(010) kieserite-type ZnSeO$_{4}$·H$_{2}$O surface, terminated by half a plane of Zn, with 2 O beneath, from the bulk band edges by r²SCAN -> electron affinity 4.81 eV
(211) cubic K$_{2}$Sn$_{2}$O$_{3}$ surface, terminated by O (out of KSnO), with Sn beneath, from the bulk band edges by HSE -> electron affinity 1.51 eV
(01$\bar{1}$8) rhombohedral CdGaSbSe surface (No. 160), CdGaSb-terminated, with Se beneath, from the bulk band edges by HSE -> electron affinity 4.15 eV
(20$\bar{1}$) monoclinic BiTeSe surface (No. 12), Se-terminated, with Te beneath, from the bulk band edges by HSE -> electron affinity 4.53 eV
(001) monoclinic gallium orthovanadate surface (No. 12), terminated by 2 O, with GaO beneath, from the bulk band edges by HSE -> electron affinity 4.38 eV
(101) tetragonal Ga$_{4}$SnSb$_{2}$Se surface (No. 121), Sb-terminated, with Ga and Sn beneath, from the bulk band edges by HSE -> electron affinity 4.14 eV
(100) orthorhombic La(CN$_{2}$)F surface (No. 63), La(CN2)F-terminated, with La(CN2)F beneath, from the bulk band edges by r²SCAN -> electron affinity 1.84 eV
(010) monoclinic SrLaMgTaO$_{6}$ surface (No. 7), terminated by 2 O, with SrMgTaO beneath, from the bulk band edges by HSE -> electron affinity 1.60 eV